DFT results

crystal & symmetry & system & theory & remark & result \\
\hline
amorphous Al2O3 surface with OH at an areal density of 7.2 nm⁻² & - & Si atom (in C2H6ClSi; bonded to 2 C and Cl, and to O of the surface) of reacted SiMe2Cl2 (split into C2H6ClSi (on O) and Cl (with no bond to the surface)), coverage 0.90 per nm² & r2SCAN on r2SCAN+rVV10 geometries & one small patch, and a learned potential made the glass; the surface is metastable, as it has a lower form; other products may be lower & ground-state Bader charge of Si 2.90 e; Bader charge on Si in the core-hole state, including the charge of the hole 2.25 e; Bader electrons gained by the adsorbate upon core-hole creation (overestimates the charge transfer) 0.20 \\
Al_4 adsorbed on O-for-N substituted TiN(111) (the next N layer fully replaced by O) & - & unreacted with the surface & DFT (PBEsol) & the same calculation in r2SCAN+rVV10 missed its lab check; a larger cell may hold a lower, longer shape; an idealized termination & energy of the heaped or upright form less the flat-lying form -0.29 eV \\
monoclinic AuAl & P21/m, no. 11 & r2SCAN structure, axes b < a < c & r2SCAN + Boltzmann transport with a constant mean free path & this method missed its lab check; a component's sign depends on the scattering that is assumed; the bands' parts of the mean Hall coefficient nearly cancel, so unequal scattering could change even its sign; so anisotropic that a polycrystal's value can lie far from the mean & orientation-averaged normal Hall coefficient at 295 K (low field, negative for n-type conduction) 0.607 ×10⁻¹⁰ m³/C \\
amorphous InGaZnO4 (a-InGaZnO4) & - & O atom (bonded to 2 In and 1 Ga; 2.76 Å from the defect) at interstitial H (charge -1; as H on metal; nearest metals Zn at 1.7 Å, Ga at 1.9 Å, In at 3.0 Å, In at 3.3 Å and Zn at 3.4 Å) & r2SCAN meta-GGA & not checked against measurements; a learned potential made the glass; usually not the lowest form at this charge; without the cell's charged background, about 0.2 eV higher per unit of positive charge; with the core hole its sign may differ & initial-state O 1s core-level binding energy shift relative to the O average in the defect-free film -0.26 eV; O 1s BE shift (initial state only, same atom, defective minus pristine) -0.16 eV \\
dissociation of adsorbed SiHCl into adsorbed SiH and an adsorbed Cl atom on Si-terminated MnP-type RhSi(011) (axes b < a < c) & - & - & rev-vdW-DF2 & - & Si-Cl bond length in the transition state (breaking bond) 3.16 Å; absolute value of the transition-state imaginary frequency, frozen slab 101 cm-1; Q_ads^TS (Bader, net) 0.04 e; ΔZPE‡ (forward) -0.04 eV \\
hexagonal ruthenium (Ru) & P63/mmc, no. 194 & free-standing [2-1-10] NW (diameter 0.8 nm), 10 atoms per repeat, 300 K, current along the wire & PBEsol on rescaled r2SCAN geometries & not checked against measurements; functionals differ widely on its moments & ballistic conductance 9.28 G₀; Sharvin conductance per unit cross section G_Sh/A 1.45 ×10¹⁵ S/m²; ratio of ballistic conductance per cross-sectional area to that of the bulk 0.989; conductivity normalised by its bulk value at the same constant τ 0.499 \\
reaction 3 MoCl4(g) + SiCl4(g) + 8 H2(g) → Mo3Si(s) + 16 HCl(g) & - & - & RPBE//rev-vdW-DF2 & this method missed its lab check, putting depositions too far uphill & reaction energy without zero-point or thermal corrections 3.58 eV; ΔG at 200 °C with each gas at 1 bar 1.09 eV; ΔG at 300 °C with each gas at 1 bar 0.56 eV; ΔG at 400 °C with each gas at 1 bar 0.03 eV \\
alpha-quartz SiO2 & P3221 & Hf on Si's site next to interstitial O, charge -1, spin 1/2, about C1 symmetry, nucleus: Si with 5 O at 1.65 to 1.79 Å, 1.79 Å from the atom with the most spin & DD-PBE0 on HSE06 geometries & - & spin density integrated over the atom's Voronoi cell -0.017 electrons \\